Computed values

r2SCAN+rVV10 predicts that the band of the O-H stretch of hydrogen-bonded OH bonded to Si (the higher in wavenumber of 2 such; one mode per cell) at the reacting site after the step O-Ru(C5H5)(CO)2* + H2O → O-Ru(OH)(CO)2* + CpH (earlier: RuCpEt(CO)2 binds at O-H and loses Et as C2H6) on α-cristobalite SiO$_2$(101) surface with 4.9 single silanol groups per nm² (slab model with a cell area of 1.6 nm²) (remark: the product may have lower forms) has an average length of the stretching bonds of 0.972 angstrom, a Cartesian harmonic force constant k coupling the two atoms along their bond of 45.6 eV/Å² and a H···O hydrogen-bond length of 2.09 angstrom. rev-vdW-DF2//r2SCAN+rVV10 gives SiH2(NEt2)2 adsorbed on fluorinated β-Ga2O3(010), with 2.9 terminal F and 8.7 bridging F per nm² (intact molecule, surface coverage 0.49 nm^-2) (remark: not checked against measurements; the surface is metastable, as it has a lower form) a ΔE$_{ads}$ (negative means binding) of -1.89 eV. hybrid DFT (HSE06) gives Ge on Ga's site with added H near the interface of SiO2 on the polar faces of GaN (3.2 Å into the GaN from interface 1, the Ga face, (0001), of GaN against SiO2) (remark: one site in one model; not checked against measurements) a binding energy of H relative to an interstitial H 4.8 Å into the GaN, E$_F$ at the VBM of GaN (positive = bound) of 0.21 eV, a binding energy (positive if bound) relative to interstitial H 4.8 Å into the GaN, Fermi level at mid-gap of GaN of 0.21 eV and a hydrogen binding energy (> 0 if bound) relative to the interstitial 4.8 Å within GaN, E$_F$ at the CBM of GaN of -0.04 eV. hybrid DFT (HSE06) gives Nb at the Hf position neighboring a N interstitial defect in monoclinic HfO$_2$ [P2$_1$/c] (charge -1, spin 1/2, about C1 symmetry, nucleus: Hf with 7 O at 2.02 to 2.28 Å, 3.28 Å from the atom with the most spin) (remark: this charge is never the stable one) a spin density integrated over the atom's Voronoi cell of 0.000 electrons. hybrid DFT (HSE06) gives a Ge dangling bond (backed by three Si) with added F near the interface of SiO2 on relaxed Si0.75Ge0.25(001) (Si$_{0.75}$Ge$_{0.25}$ side of interface 2, d = 0.6 Å) (remark: one site in one model; the site was built around H, so may be tight; a lower structure may be missing; not checked against measurements) a passivation reaction energy E$_r$ (products minus reactants) using F$_2$ molecules as the reference, with the Fermi level halfway between the Si$_{0.75}$Ge$_{0.25}$ band edges of -3.75 eV and a reaction energy for defect + HF → passivated defect + 1/2 H$_2$ (negative if exothermic), Fermi level at midgap of Si$_{0.75}$Ge$_{0.25}$ of -0.84 eV. HSE06 (partly with r2SCAN force constants) + T-matrix and Boltzmann transport gives Y on In's site in bixbyite In2O3 [Ia-3] (C2-symmetric In site, charge +2, no free-carrier scattering, 1e20 defects/cm³) (remark: the same calculation in r2SCAN missed its lab check on dopants that give free carriers; the defect's scattering is probably a little low) a mean defect scattering rate of 0.5 THz phonons of 0.060 ns⁻¹, a mean defect scattering rate of 1 THz phonons of 0.91 ns⁻¹, a mean defect scattering rate of 1.5 THz phonons of 4.5 ns⁻¹, a mean defect scattering rate of 2 THz phonons of 15 ns⁻¹, a mean defect scattering rate of 3 THz phonons of 71 ns⁻¹ and a mean defect scattering rate of 4 THz phonons of 73 ns⁻¹. PBEsol on HSE06 geometries predicts that Cu at the Zn position neighboring Si at the Zn position in ZnO (charge +2, spin 1/2, about C1 symmetry, nucleus: Cu with 3 O at 1.88 to 1.89 Å, part of the defect and with the most spin) (remark: transition-metal guests' couplings missed their lab check; the orbital term is left out, and may be large) has an axial hyperfine parameter b of copper-63 (A∥ = a$_{iso}$ + 2b) of -199 MHz. r2SCAN on HSE06 geometries predicts that B at the Si position neighboring F at the O position in sinoite (Si$_2$N$_2$O) (charge -1, spin 1/2, about C1 symmetry, nucleus: F with 1 Si at 1.69 Å, part of the defect, 1.69 Å from the atom with the most spin) (remark: this charge is never the stable one; in a test radical the isotropic part was over 25% off the all-electron value) has a ¹⁹F isotropic hfc constant of 646 MHz and an axial component b of the fluorine-19 hyperfine interaction (A∥ = a$_{iso}$ + 2b) of 179 MHz. optB88-vdW//rev-vdW-DF2 predicts that the reaction Rh(EtCp)(chd)* → Rh(chd)* + (EtCp)* on Rh(211) precovered with 7.3 CO per nm² (1.78 nm² cell, chd: 1,3-cyclohexadiene) (remark: the same calculation in rev-vdW-DF2 missed its lab check on clean surfaces' barriers; the barrier may be far too high, as the path may not begin at the reactant's lowest pose; a lower path may have been missed) has an activation energy from the adsorbed reactant of 1.86 eV and a transition-state level on the energy profile, with the gas-phase reactant as zero of -0.97 eV. RPBE on r2SCAN geometries gives Ir migration by the interstitial mechanism in HfB2 [P6/mmm] (remark: not checked against measurements) a migration energy in the (001) plane of 4.14 eV, an E$_m$ (3D), upper bound of 4.44 eV, an E$_{int}$ − E$_{min}$, with E$_{int}$ for the true interstitial and E$_{min}$ for the lowest-energy form, on a host site of 3.76 eV and a migration barrier for purely interstitial diffusion, without occupying a host lattice site of 0.38 eV. PBEsol on rescaled r2SCAN geometries predicts that diffusion of interstitial He in tetragonal WSi$_2$ [I4/mmm] (remark: not checked against measurements) has an activation barrier for 3D migration neglecting zero-point vibrational energy of 1.42 eV and an activation energy for three-dimensional migration including r2SCAN zero-point energy of 1.40 eV. r2SCAN with semicore states gives an O atom (bonded to 1 In and 2 Ga at 1.82 to 2.07 Å) in amorphous In-Ga-O with In:Ga = 1:1 (defect-free, melt-quenched sample 5) (remark: such values missed their lab check; a learned potential made the glass) an oxygen-17 quadrupolar coupling C_Q of 4.81 MHz.